DFT results

We ran revTPSS on a 2D form of ScSbSeTe2 (under an in-plane biaxial strain of -2.4%) and found that its computed band gap is 0.92 eV.
When VSiC2 (space group P3m1) (-0.8% biaxial strain parallel to (0001)) is calculated with PBEsol, the computed band gap is 0.00 eV.
We ran PBEsol on ordered Ba0.5Sr0.5Au5 (space group P6/mmm) (uniaxial [0001] strain of -1.6%) and found that its computed band gap is 0.00 eV.
We ran PBEsol on Sc2GaAlSe6 (space group R3) and found that its computed band gap is 0.79 eV.
We ran HSE06@PBE on zinc blende gallium nitride (space group F-43m) and found that its computed band gap is 3.03 eV. In experiments on GaN (F-43m), the band gap is 3.28 eV (zinc blende, direct).
When VNbMo2 (space group P2/m) is calculated with LDA, the computed band gap is 0.00 eV.
When cubic perovskite strontium hafnate is calculated with GW (G0W0@PBEsol), the computed band gap is 5.50 eV. In the lab, it shows a band gap of 6.1 eV (cubic perovskite).
We ran PBE on tungsten(VI) oxide (space group P-42_1m) and found that its computed band gap is 1.17 eV. As measured, WO3 (P21/c) has a band gap of 2.6 eV (n-type).
When beta-iron monoboride (-2.25% biaxial strain parallel to (001)) is calculated with PBEsol, the computed band gap is 0.00 eV. In experiments on unstrained FeB (Pnma), the band gap is 0 eV (a metal, no gap).
When RuFeAl2 (space group P4/mmm) is calculated with RPBE, the computed band gap is 0.00 eV.
When LaY2 (space group P-6m2) is calculated with PBEsol, the computed band gap is 0.00 eV.
When C15 ScAl2 (space group Fd-3m) (+1.5% biaxial strain in the (001) plane) is calculated with LDA, the computed band gap is 0.00 eV. Measurements on unstrained ScAl2 (C15 (Cu2Mg type), Fd-3m) find a band gap of 0 eV (a metal, no gap).
We ran PW91 on ordered AlP0.5As0.5 (space group P-4m2) (P-4m2 site ordering, fraction of unlike pairs = 67%) and found that its computed band gap is 1.29 eV.
We ran HSE06 on GeSi2O6 (space group C2) and found that its computed band gap is 6.70 eV.
When CsO3Cl (space group R3m) (+1.5% biaxial strain parallel to (11-20)) is calculated with GW (G0W0@PBE), the computed band gap is 8.54 eV.
When AuC6 (space group P6/mmm) is calculated with PBEsol, the computed band gap is 0.00 eV.
When cubic barium chloride (space group Fm-3m) is calculated with GW (G0W0@PBE), the computed band gap is 7.71 eV.
When HfW2TiSi8 (space group Amm2) (at the lattice parameters of HfZr2TiSi8) is calculated with PBEsol+SOC, the computed band gap is 0.00 eV.
When AgSnN (space group P6_3mc) (at the lattice parameters of NaSnN) is calculated with PBEsol, the computed band gap is 0.00 eV.
We ran PBE on PdNiSi2 (space group Pmn2_1) (-2.4% biaxial strain parallel to (010)) and found that its computed band gap is 0.00 eV.
When MgCdZn2O4 (space group Amm2) ((001)-plane biaxial strain: +2.4%, cell clamped out of plane) is calculated with HSE06@PBE, the computed band gap is 2.19 eV.
When a 2D form of silicon phosphide is calculated with HSE06@PBE, the computed band gap is 2.58 eV.
When HfZrTiO6 (space group P3m1) is calculated with r2SCAN, the computed band gap is 2.21 eV.
When lanthanum lutetium oxide (space group R-3c) (at a pressure of 16 GPa) is calculated with HSE06@PBE, the computed band gap is 6.44 eV. In the lab, LaLuO3 (perovskite, Pnma) at ambient pressure shows an optical gap of 5.6 eV.